DFT results

PBEsol gives Pd2Ca3 (101) (P4/mbm) (14.5 Å thick film) a WF of 2.96 eV.